First-principles data

When Cu5HgSn2Te4Se4(110) surface [P-42m] is calculated with r²SCAN, the surface energy is 0.36 J/m2. When ScAlF6 [R-3] (temperature: 300) is calculated with Boltzmann equation in the hybrid HSE06 (remark: relaxed again into space group Fm-3m), the mean lattice thermal conductivity in HSE06 at 300 K is 5.7 W/(m K), the lattice thermal conductivity in its worst direction at 300 K by the Boltzmann equation in HSE06 is 5.69 W/(m K), the ratio of the best direction's lattice thermal conductivity to the worst's at 300 K by the Boltzmann equation in HSE06 is 1.03, the mean width of the phonons, as a share of their frequency, at 300 K by the Boltzmann equation in HSE06 is 4.28 % and the share of the lattice thermal conductivity that is tunnelling between modes at 300 K by the Boltzmann equation in HSE06 is 9.77 %. When ZnCoS2 [P-4m2] is calculated with PBEsol, the shear modulus is 36 GPa and the Young's modulus is 93 GPa. We ran HSE06 on YbS2 [Pa-3] and found that its calculated band gap is 1.79 eV. When LuCuO2 [P63/mmc] is calculated with an optimally tuned hybrid (PBE-based), the tuned share of exact exchange at short range is 31.5 % and the spread of the Wannier function that it's tuned on is 0.72 Å². When Y14N9S5 [R-3m] is calculated with r²SCAN, the bulk modulus is 136 GPa. We ran r²SCAN on PdPt9Sb2Se6 [P1] and found that its volume is 19.5 Å³/atom. When RbCuCdTe2 [Pnma] is calculated with HSE06+D3, the calculated least direct gap is 1.43 eV, the calculated band gap with spin-orbit coupling is 1.28 eV, the density is 6.16 g/cm³ and the energy above competing phases is 13 meV/atom. When KNaGdScS4 [P2/m] is calculated with HSE06, the calculated band gap is 2.77 eV. When Ba6SrCa2Al6O18 [R-3m] is calculated with r²SCAN, the formation energy is -3.19 eV/atom. We ran r2SCAN+rVV10 on Pb12Bi2Se15 [I4/m] and found that its net magnetic moment is 0.00 μB/atom. When ordered Dy5Se5.5S1.5 [P2/m] is calculated with r2SCAN+rVV10, the volume is 24.8 Å³/atom.